{"compound": "ZrCoGa5", "space_group": "P4/mmm", "method": "DFT (r2SCAN)", "average Bader charge of Zr [e]": 1.34, "average Bader charge of Co [e]": -0.56, "average Bader charge of Ga [e]": -0.16}
{"compound": "Ir₃Ru₄", "space_group": "No. 176", "method": "DFT (r2SCAN)", "average Bader charge of Ru [e]": 0.16, "average Bader charge of Ir [e]": -0.21}
{"compound": "PaLa₃Rb₃S₈", "space_group": "No. 166", "method": "r2SCAN+rVV10", "average Bader charge of Rb [e]": 0.81, "average Bader charge of La [e]": 1.93, "average Bader charge of Pa [e]": 2.24, "average Bader charge of S [e]": -1.31}
{"compound": "Ti₂CaO₄", "space_group": "No. 62", "method": "r2SCAN+U", "average Bader charge of Ca [e]": 1.55, "average Bader charge of Ti [e]": 2.03, "average Bader charge of O [e]": -1.40}
{"compound": "ReCa₂NaN₄", "space_group": "No. 31", "method": "DFT (r2SCAN)", "average Bader charge of Na [e]": 0.85, "average Bader charge of Ca [e]": 1.51, "average Bader charge of Re [e]": 2.27, "average Bader charge of N [e]": -1.54}
{"compound": "SnLa₃S₆", "space_group": "No. 36", "method": "r2SCAN+rVV10", "average Bader charge of La [e]": 1.94, "average Bader charge of Sn [e]": 1.28, "average Bader charge of S [e]": -1.18}
{"compound": "Ga₄Ti₅", "space_group": "No. 193", "method": "DFT (r2SCAN)", "average Bader charge of Ti [e]": 1.08, "average Bader charge of Ga [e]": -1.34}
{"compound": "H4B2O4", "space_group": "P21/c", "method": "r2SCAN+rVV10", "average Bader charge of H [e]": 0.65, "average Bader charge of B [e]": 1.60, "average Bader charge of O [e]": -1.45}
{"compound": "PdNb₂Ti₅", "space_group": "No. 139", "method": "DFT (r2SCAN)", "average Bader charge of Ti [e]": 0.75, "average Bader charge of Nb [e]": -0.89, "average Bader charge of Pd [e]": -1.99}
{"compound": "C14H18O2", "space_group": "P-1", "method": "r2SCAN+rVV10", "average Bader charge of C [e]": 0.09, "average Bader charge of H [e]": 0.06, "average Bader charge of O [e]": -1.20}
{"compound": "Au₂Rb₂Se₃", "space_group": "No. 15", "method": "r2SCAN+rVV10", "average Bader charge of Rb [e]": 0.82, "average Bader charge of Au [e]": -0.14, "average Bader charge of Se [e]": -0.45}
{"compound": "Tl₃CmBr₆", "space_group": "No. 14", "method": "r2SCAN+rVV10", "average Bader charge of Tl [e]": 0.70, "average QTAIM charge on Cm [e]": 1.93, "average Bader charge of Br [e]": -0.67}
{"compound": "CuAl₆(PO₄)₄(OH)₈·4H₂O", "space_group": "No. 2", "method": "r2SCAN+U", "average Bader charge of Cu [e]": 1.26, "average Bader charge of Al [e]": 2.61, "average Bader charge of H [e]": 0.64, "average Bader charge of P [e]": 3.91, "average Bader charge of O [e]": -1.53}
{"compound": "Ho₂GeI₂", "space_group": "No. 166", "method": "r2SCAN+rVV10", "average Bader charge of Ho [e]": 1.70, "average Bader charge of Ge [e]": -2.01, "average Bader charge of I [e]": -0.69}
{"compound": "IrNbP", "space_group": "No. 62", "method": "DFT (r2SCAN)", "average Bader charge of Nb [e]": 1.32, "average Bader charge of Ir [e]": -0.74, "average Bader charge of P [e]": -0.59}
{"compound": "SnScTe₃", "space_group": "No. 11", "method": "r2SCAN+rVV10", "average Bader charge of Sc [e]": 1.67, "average Bader charge of Sn [e]": 0.77, "average Bader charge of Te [e]": -0.81}
{"compound": "AuPd₅Y₆", "space_group": "No. 71", "method": "DFT (r2SCAN)", "average Bader charge of Y [e]": 1.67, "average Bader charge of Pd [e]": -1.65, "average Bader charge of Au [e]": -1.76}
{"compound": "Cu₂Mg₂Y", "space_group": "No. 11", "method": "DFT (r2SCAN)", "average Bader charge of Y [e]": 1.52, "average Bader charge of Mg [e]": 1.36, "average Bader charge of Cu [e]": -2.12}
{"compound": "ReEu₆O₁₂", "space_group": "No. 148", "method": "DFT (r2SCAN)", "average Bader charge of Eu [e]": 2.00, "average Bader charge of Re [e]": 3.10, "average Bader charge of O [e]": -1.26}
{"compound": "Li3Mg5PbBi3", "space_group": "R3m", "method": "r2SCAN+rVV10", "average Bader charge of Li [e]": 0.87, "average Bader charge of Mg [e]": 1.51, "average Bader charge of Pb [e]": -2.97, "average Bader charge of Bi [e]": -2.40}
{"compound": "In₄RhBa", "space_group": "No. 63", "method": "DFT (r2SCAN)", "average Bader charge of Ba [e]": 1.15, "average Bader charge of Rh [e]": -1.05, "average Bader charge of In [e]": -0.03}
{"compound": "InBe₂RbCl₆", "space_group": "No. 15", "method": "r2SCAN+rVV10", "average Bader charge of Rb [e]": 0.87, "average Bader charge of Be [e]": 1.72, "average Bader charge of In [e]": 0.84, "average Bader charge of Cl [e]": -0.86}
{"compound": "Co5Ni6Pd", "space_group": "Cmmm", "method": "DFT (r2SCAN)", "average Bader charge of Co [e]": 0.18, "average Bader charge of Ni [e]": -0.08, "average Bader charge of Pd [e]": -0.45}
{"compound": "Ta₃SeI₃Br₄", "space_group": "No. 156", "method": "r2SCAN+rVV10", "average Bader charge of Ta [e]": 1.46, "average Bader charge of Se [e]": -0.74, "average Bader charge of I [e]": -0.47, "average Bader charge of Br [e]": -0.55}
{"compound": "In₅IrY", "space_group": "No. 123", "method": "DFT (r2SCAN)", "average Bader charge of Y [e]": 1.49, "average Bader charge of Ir [e]": -1.37, "average Bader charge of In [e]": -0.02}
{"compound": "Na3In3SnO8", "space_group": "R-3m", "method": "DFT (r2SCAN)", "average Bader charge of Na [e]": 0.88, "average Bader charge of In [e]": 1.90, "average Bader charge of Sn [e]": 2.46, "average Bader charge of O [e]": -1.35}
{"compound": "ordered Hf₀.₅Ti₀.₅PdCuIn", "space_group": "No. 115", "method": "DFT (r2SCAN)", "average Bader charge of Hf [e]": 1.62, "average Bader charge of Ti [e]": 1.41, "average Bader charge of Pd [e]": -1.19, "average Bader charge of Cu [e]": -0.50, "average Bader charge of In [e]": 0.17}
{"compound": "NbVCo", "space_group": "Imma", "method": "DFT (r2SCAN)", "average Bader charge of Nb [e]": 0.71, "average Bader charge of V [e]": 0.39, "average Bader charge of Co [e]": -1.10}
{"compound": "GaAg₅Y₆", "space_group": "No. 65", "method": "DFT (r2SCAN)", "average Bader charge of Y [e]": 1.59, "average Bader charge of Ag [e]": -1.57, "average Bader charge of Ga [e]": -1.69}
{"compound": "C₃H₃BrN₂", "space_group": "No. 14", "method": "r2SCAN+rVV10", "average Bader charge of C [e]": 0.65, "average Bader charge of H [e]": 0.26, "average Bader charge of N [e]": -1.32, "average Bader charge of Br [e]": -0.08}
{"compound": "U₂PbSrO₈", "space_group": "No. 166", "method": "DFT (r2SCAN)", "average Bader charge of Sr [e]": 1.64, "average Bader charge of Pb [e]": 1.51, "average Bader charge of U [e]": 2.99, "average Bader charge of O [e]": -1.14}
{"compound": "RuCaBa₂O₆", "space_group": "No. 225", "method": "DFT (r2SCAN)", "average Bader charge of Ba [e]": 1.60, "average Bader charge of Ca [e]": 1.55, "average Bader charge of Ru [e]": 2.27, "average Bader charge of O [e]": -1.17}